compound; space group; case; theory; remark; result
gaseous CFI2⁺; -; singlet, cation of: fluorodiiodomethyl radical; ωB97X-D3(BJ); -; "Hirshfeld charge on the C atom 0.11 e; Hirshfeld charge on the F atom 0.06 e; Hirshfeld charge on each I atom 0.41 e"
reaction Ti(CH3CH(CH3)O)4(g) + 3 AlH3(N(CH3)3)(g) → Al3Ti(s) + 3 N(CH3)3(g) + 4 CH3C(CH3)O(g) + 13/2 H2(g); -; -; optB88-vdW//rev-vdW-DF2; this method missed its lab check, putting depositions too far uphill; "electronic reaction energy 6.51 eV; reaction free energy with each gas at 1 bar (200 °C) -0.59 eV; reaction free energy with each gas at 1 bar (300 °C) -1.88 eV; reaction free energy with each gas at 1 bar (400 °C) -3.18 eV"
clean copper (111) versus OH-terminated amorphous HfO2 (6.7 OH/nm²); -; "initial uptake of HfI4 after the inhibitor pyridine (100 Pa; a layer with a one-molecule gap in each cell wherever it stays), precursor at 10 Pa"; transition-state theory on rev-vdW-DF2//r2SCAN+rVV10 (no better than guessing on published processes); "this method missed its lab check on sticking probabilities; first steps on ideal surfaces, not a film's selectivity; one patch of a glass that a learned potential made; this approach missed its lab check on selectivity; uptake on Cu(111) may be too low; uptake on HfO2 may be too high"; "log10 of the uptake rate on Cu(111) over that on HfO2 (150 °C) 0.0; log10 of the uptake rate on Cu(111) over that on HfO2 (250 °C) 0.0; log10 of the uptake rate on Cu(111) over that on HfO2 (350 °C) -0.9"
clean (110) facet of W; -; "reaction Hf(OtBu)4 → Hf(OtBu)3* + OtBu* (Hf(OtBu)4 = tetrakis(tert-butoxo)hafnium) at a full inhibitor layer of (dimethylamino)trimethylsilane (bound by SiMe3(NMe2) → SiC5H14N* + ½ H2; 2.0 per nm²), 1.48 nm² cell"; optB88-vdW//r2SCAN+rVV10; "not checked against measurements; from a constrained structure, not a true saddle; the inhibitors move aside, over an unknown barrier"; "transition-state energy (relative to the separated reactants) 2.90 eV; activation barrier (from the adsorbed state) 3.98 eV; shift of the transition-state energy by the inhibitor (inhibited less uninhibited surface, each at its best site) 5.32 eV"
Si(111) whose top-layer Si atoms each carry one H; -; etch step (*Si)GeHCl2 → *SiCl + GeHCl(g) (GeHCl leaving), 1.15 nm² cell; ωB97M-V//r2SCAN+rVV10; r2SCAN+rVV10 missed its lab check on barriers; "activation barrier 1.40 eV; reverse barrier (from an intermediate) 0.66 eV; overall barrier (largest rise from any state to a later one, desorption included) 1.40 eV"
surface-hydroxylated bixbyite-structured In2O3(111) bearing 3.4 bridge-bonded OH per nm²; -; "surface O atom (bonded to 4 In; 2.2 Å below the surface's top heavy atom; one of 3 alike)"; r2SCAN on r2SCAN+rVV10 geometries; -; "Bader charge of O (ground state) -1.28 e; Bader charge of O (with the core hole, counting its charge) -0.81 e"
OH-covered amorphous Al2O3 (7.2 nm⁻²); -; etch step *Al + *OH + HF(g) + HF(g) → *Al-F + HF(g) + H2O(g) (HF turning OH into H2O, with a second HF as the proton's relay), 1.11 nm² cell; transition-state theory on HSE06-D3(BJ)//r2SCAN+rVV10; "not checked against measurements; one patch of a glass that a learned potential made; other bonds change too; the products lie above the transition state; the surface is metastable, as it has a lower form"; "log10 of the rate constant of crossing the barrier in s⁻¹ (from the adsorbed state, 25 °C) 4.9; log10 of the rate constant of crossing the barrier in s⁻¹ (from the adsorbed state, 250 °C) 8.3; log10 of the rate constant of crossing the barrier in s⁻¹ (from the adsorbed state, 600 °C) 10.1"
the gas-phase reaction BEtCl2 → BEtCl + Cl; -; -; ωB97M-V//PBE0-D3(BJ); not checked against measurements; "bond dissociation enthalpy at 298 K 517.5 kJ/mol; Gibbs energy of reaction at 298 K and 1 bar 475 kJ/mol; Gibbs energy of reaction at 500 K and 1 bar 447 kJ/mol; Gibbs energy of reaction at 700 K and 1 bar 418 kJ/mol"
the reaction COOH* → CO* + OH* on Rh(111); -; -; rev-vdW-DF2; not checked against measurements; reaction energy (each species adsorbed separately) -0.53 eV
Si at the Σ9 (221)[1-10] symmetric tilt grain boundary in fcc Ir; -; interstitial, 1.13 solute atoms per nm²; LAK + Landauer transport; "the same calculation in r2SCAN missed its lab check on pure metals' clean boundaries; may not be converged"; "specific resistance added to the clean boundary's 0.036 fΩ m²; specific resistance 0.710 fΩ m²; mean electron reflection probability 57.8 %; Landauer conductance per area 0.8135 ×10¹⁵ S/m²"
cubic AlRu; Pm-3m; Zr occupying the Al site at the (110) glide plane, sheared to the top of the [001] slip barrier,; DFT (r2SCAN); this method probably overstates the magnetism; "Bader charge of Zr (on the site nearest the fault plane) 1.60 e; distance from Zr to its nearest atom (on the site nearest the fault plane) 2.517 Å; Bader charge of Zr (far from the fault) 1.59 e; distance from Zr to its nearest atom (far from the fault) 2.66 Å"
a-InZnO (In:Zn = 1:3); -; "O atom (bonded to 1 In and 4 Zn; to 1 In and 3 Zn without the defect; 3.38 Å from the defect) at an O vacancy holding one H (charge -1; as H on metal; the missing O was bonded to 1 In and 3 Zn; nearest metals Zn at 1.9 Å, Zn at 2.0 Å, Zn at 2.1 Å, In at 2.1 Å and Zn at 3.0 Å)"; HSE06 on r2SCAN geometries; "such values missed their lab check; a learned potential made the glass; it may ionize in a larger cell; metals trap two of the electrons, and in HSE06 such forms are almost never as stable as charge +1"; quadrupole coupling C_Q of ¹⁷O -1.93 MHz
net deposition reaction MoCl5 (g) + 13⁄2 SiH2Cl2 (g) -> MoSi2 (s) + 9⁄2 SiCl4 (g) + 13⁄2 H2 (g); -; -; rev-vdW-DF2; this method missed its lab check, putting depositions too far uphill; "electronic reaction energy -5.01 eV; reaction free energy with each gas at 1 bar (200 °C) -6.18 eV; reaction free energy with each gas at 1 bar (300 °C) -6.37 eV; reaction free energy with each gas at 1 bar (400 °C) -6.57 eV"
amorphous SiBCN with 8% H (modelled as Si28B24N54C8H10); -; one NH3 molecule; r2SCAN+rVV10; "not checked against measurements; the glass is a bond-switching model; for the intact gas, which may also react with the glass; in some cells counted from a lower form of the glass"; "solution energy at the lowest site (from the free gas, negative if bound, median over 5 cells) -1.41 eV; solution energy at the lowest site with zero-point energy (from the free gas, negative if bound, median over 5 cells) -1.25 eV"
Cl substituting for Al at the coincidence interface of Al-terminated θ-CuAl2(001) with TiN(001); -; one solute atom per 0.72 nm², matched at 1:4 surface cells, rotated by 0°, TiN strained by 0.3% and 0.3%; DFT-PBEsol; "the same calculation in r2SCAN missed its lab check; an idealized interface, with no sites tried inside the TiN"; Rice-Wang change in the work of separation per solute atom (negative if embrittling) (solute on the TiN fracture surface) -1.89 eV
low-density amorphous InGaZnO4 (5.53 g/cm³); -; "Zn atom (bonded to 4 O; 2.36 Å from the defect) at interstitial H (charge -1; as a hydroxyl; nearest metals Zn at 2.4 Å, Zn at 2.4 Å, Ga at 2.5 Å, In at 2.9 Å and Ga at 2.9 Å)"; LAK on r2SCAN geometries; "such values missed their lab check; a learned potential made the glass; metals trap two of the electrons, and in HSE06 such forms are almost never as stable as charge +1; includes a lasting rearrangement of the glass"; quadrupole coupling C_Q of ⁶⁷Zn 30.1 MHz
gas-phase reaction ReBr3 → ReBr2 + Br; -; -; a collision-limit estimate on PBE0-D3(BJ); not checked against measurements; "log10 of an upper bound on the high-pressure rate constant in s⁻¹ (200 °C) -13.7; log10 of an upper bound on the high-pressure rate constant in s⁻¹ (300 °C) -8.6; log10 of an upper bound on the high-pressure rate constant in s⁻¹ (400 °C) -5.1"
β-Si3N4(0001) with 6.0 OH and 6.0 NH per nm²; -; "etch step (*N)SiF3 + HCl(g) → *NH + SiClF3(g) (HCl breaking the last Si-N back bond; once the site has reacted with 2 HF), 1.50 nm² cell"; HSE06-D3(BJ)//r2SCAN+rVV10; "one edge is a state of the slab's back; the reference surface relaxed to a lower form; the surface is metastable, as it has a lower form"; "computed gap of the thin slab with its surface states (before the step) 5.02 eV; highest occupied level of the slab (before the step, relative to vacuum) -7.38 eV; lowest unoccupied level of the slab (before the step, relative to vacuum) -2.36 eV; computed gap of the thin slab with its surface states (after the step, with any gaseous product gone) 5.02 eV; highest occupied level of the slab (after the step, with any gaseous product gone, relative to vacuum) -7.07 eV; lowest unoccupied level of the slab (after the step, with any gaseous product gone, relative to vacuum) -2.05 eV"
single Ti adatom on TiN(111) with 1 ML of F occupying the sites of the next N layer; -; including any reaction with the surface; DFT-PBEsol; "the same calculation in r2SCAN+rVV10 missed its lab check; it reacts with the surface, and a lower structure may well be missing; an idealized termination"; binding energy against the free atom (positive if bound) 3.38 eV
α-cristobalite SiO2(101) with 4.9 Q³ silanols/nm²; -; "C atom (in C7H11Ru; bonded to 2 H, C and Ru; one of 2 alike) of the adsorbed product of the step O-H* + Ru(EtCp)(dmpd) → O-Ru(dmpd)* + EtCpH (dmpd = 2,4-dimethylpentadienyl), coverage 0.61 per nm²"; PBEsol ΔSCF on r2SCAN+rVV10 geometries; "not checked against measurements; the product may have lower forms"; core-level C 1s binding-energy shift (relative to C bonded to 2 H, C and Ru in gaseous Ru(EtCp)(dmpd)) 0.60 eV
GaN (0001) face bearing H2O on one in four first-layer Ga atoms and OH on all the others, once F has displaced 1.0 OH/nm²; -; 1.05 nm² cell; r2SCAN+rVV10; "the polar slab has an unscreened field; the starting surface has a lower form"; shift of the vacuum level from the unmodified surface (against the potential deep in the slab) 0.16 eV
L12 Zn3Nb; -; -; RPBE; not checked against measurements; "electron-phonon coupling constant λ 0.180; transport electron-phonon coupling constant λ_tr 0.217; logarithmic average phonon energy ω_log 17.5 meV"
TaF5 adsorbed on Ru(0001), with a quarter layer of O in hcp hollows (2×2); -; coverage 0.99 per nm², intact; rev-vdW-DF2; "not checked against measurements; counts from the monomer, though the vapour can be largely dimers"; adsorption energy (negative if bound) -1.24 eV
R-stacked bilayer WS2 sliding from the AbA BcB to the AbA CaC configuration; -; at +1% biaxial strain, sites lettered from the bottom, anions in capitals; optB86b-vdW; "the same calculation in r2SCAN+rVV10 missed its lab check; sensitive to the choice of valence shells"; width of a shear domain wall (Frenkel-Kontorova model) 4.16 nm